ordered Sn0.25Si0.75 (No. 160), Bi replacing Si (Bi_Si) (next to 4 Si), 16.7% Bi doping by DFT-PBEsol (remark: doubtful) → net spin moment of the cell 0.215 μB, largest spin moment on one atom 0.030 μB
Mg3S2Se (No. 156), P replacing S (P_S) (site 2 of 2), substituted fraction x = 1/8 by r2SCAN+D3(BJ) → net spin moment of the cell 1 μB, largest spin moment on one atom 0.319 μB
KCrAs2S7 (No. 5), Te replacing S (Te_S) (site 1 of 4), substituted fraction x = 1/21 by DFT-PBE → net spin moment of the cell 9 μB, largest spin moment on one atom 2.542 μB
YNbO4 (No. 13), N replacing O (N_O) (4-fold site), 12.5% N doping by DFT-PBEsol → net spin moment of the cell 1 μB, largest spin moment on one atom 0.466 μB
NiCu2 (No. 225), Co replacing Ni (Co_Ni), substituted fraction x = 1/8 by DFT-PBEsol (remark: doubtful) → net spin moment of the cell 0.957 μB, largest spin moment on one atom 1.256 μB
HAlO2 (No. 36), neutral H vacancy defect (Vac_H), 32 atoms per supercell by rev-vdW-DF2 → net spin moment of the cell 1 μB, largest spin moment on one atom 0.488 μB
zinc-blende Si0.5Ge0.5, Mn replacing Si (Mn_Si), substituted fraction x = 1/16 by DFT-r2SCAN → net spin moment of the cell 3 μB, largest spin moment on one atom 3.715 μB
Co2NiSi6 (No. 164), Mn replacing Co (Mn_Co), 12.5% Mn doping by DFT-r2SCAN (remark: doubtful) → net spin moment of the cell 1.88 μB, largest spin moment on one atom 1.690 μB
ordered Ge0.5Si2.5N4 (No. 6), Bi replacing Si (Bi_Si) (site 5 of 5), substituted fraction x = 1/15 by rev-vdW-DF2 → net spin moment of the cell 0.999 μB, largest spin moment on one atom 0.176 μB
ζ-Nb2O5, neutral Nb vacancy defect (Vac_Nb), 28 atoms per supercell by PW91 → net spin moment of the cell 5 μB, largest spin moment on one atom 1.431 μB
CaMn2O4 (No. 70), Co replacing Mn (Co_Mn), substituted fraction x = 1/8 by WC → net spin moment of the cell 2 μB, largest spin moment on one atom 3.562 μB
ordered Zr0.5Ti0.5O2 (No. 119), In replacing Ti (In_Ti), substituted fraction x = 1/5 by DFT-PBE → net spin moment of the cell 0.999 μB, largest spin moment on one atom 0.164 μB
ordered Sn1.5Ge1.5N4 (No. 166), Al replacing Ge (Al_Ge) (4-fold site), substituted fraction x = 1/6 by DFT-r2SCAN (remark: doubtful) → net spin moment of the cell 0.000 μB, largest spin moment on one atom 0.000 μB
MnS (R-3m), neutral Mn interstitial, 28-atom cell by DFT (LDA) → net spin moment of the cell 3 μB, largest spin moment on one atom 4.305 μB
NaLiAsPN4 (No. 82), O replacing N (O_N), substituted fraction x = 1/16 by DFT-PBEsol → net spin moment of the cell 1 μB, largest spin moment on one atom 0.110 μB
HfSn2S5Se (No. 156), P replacing Se (P_Se), substituted fraction x = 1/4 by PBE+D3(BJ) (remark: doubtful: the moment doesn't fit the electron count, so bands are partly filled on this k-mesh) → net spin moment of the cell 0.778 μB, largest spin moment on one atom 0.150 μB
CrN (No. 139), C replacing N (C_N), substituted fraction x = 1/16 by DFT-PBEsol → net spin moment of the cell 2.27 μB, largest spin moment on one atom 2.162 μB
beta-Si3N4 (P63/m), C substituting for N (site 1 of 2), 1 in 16 by DFT-PBE → net spin moment of the cell 0.999 μB, largest spin moment on one atom 0.354 μB
BP (No. 194), Si replacing P (Si_P), substituted fraction x = 1/18 by DFT (LDA) (remark: doubtful) → net spin moment of the cell 0.486 μB, largest spin moment on one atom 0.154 μB
Li3LaCSe (No. 8), As replacing Se (As_Se), substituted fraction x = 1/4 by DFT-PBEsol (remark: doubtful) → net spin moment of the cell 0.146 μB, largest spin moment on one atom 0.048 μB
Zr2TiSe6, neutral Ti vacancy in a sheet, 36-atom cell by DFT-HSE06 (remark: doubtful) → net spin moment of the cell 0.000 μB
MgCd2Zn3O6 (No. 156), Ag replacing Cd (Ag_Cd) (site 2 of 2), substituted fraction x = 1/6 by PW91 (remark: doubtful: the moment doesn't fit the electron count, so bands are partly filled on this k-mesh) → net spin moment of the cell 0.827 μB, largest spin moment on one atom 0.238 μB
Al2PAs (P-4m2), neutral As vacancy, 32-atom cell by DFT-PBEsol → net spin moment of the cell 0.925 μB, largest spin moment on one atom 0.034 μB
ordered W0.75Mo0.25Se2 (No. 25), neutral W vacancy defect (Vac_W) (site 3 of 3), 24 atoms per supercell by PBE+D3(BJ) (remark: doubtful: the moment doesn't fit the electron count, so bands are partly filled on this k-mesh) → net spin moment of the cell 0.750 μB, largest spin moment on one atom 0.106 μB
BeO (P42/mnm), Ga substituting for Be, 1 in 16 by DFT-r2SCAN → net spin moment of the cell 1 μB, largest spin moment on one atom 0.334 μB
GaTe, neutral Te-on-Ga antisite (site 2 of 3) in a sheet, 36-atom cell by DFT-PBE → net spin moment of the cell 1 μB, largest spin moment on one atom 0.373 μB
MnZrO3 (No. 161), Ga replacing Mn (Ga_Mn), substituted fraction x = 1/8 by DFT-PBE → net spin moment of the cell 4.002 μB, largest spin moment on one atom 3.951 μB
CsCaH3 (No. 166), neutral Ca vacancy defect (Vac_Ca), 45-atom supercell, -1% in-plane biaxial strain, (111)-oriented in the ordered crystal's frame by PW91 → net spin moment of the cell 2 μB, largest spin moment on one atom 0.183 μB
graphite (C) (P63/mmc), neutral C vacancy (site 1 of 2), 36-atom cell by RPBE (remark: doubtful: the moment doesn't fit the electron count, so bands are partly filled on this k-mesh) → net spin moment of the cell 0.758 μB, largest spin moment on one atom 0.087 μB
KBe2BO3F2 (R32), As substituting for O, 1 in 12 by DFT-PBEsol → net spin moment of the cell 1 μB, largest spin moment on one atom 0.182 μB
AlBN2 (No. 26), neutral N vacancy defect (Vac_N) (next to 2 Al and 2 B), 64 atoms per supercell by DFT (LDA) → net spin moment of the cell 1 μB, largest spin moment on one atom 0.165 μB
Ca2AsH (No. 123), neutral As self-interstitial (As_i), 32 atoms per supercell by DFT-PBEsol (remark: doubtful: the moment doesn't fit the electron count, so bands are partly filled on this k-mesh) → net spin moment of the cell 0.609 μB, largest spin moment on one atom 0.094 μB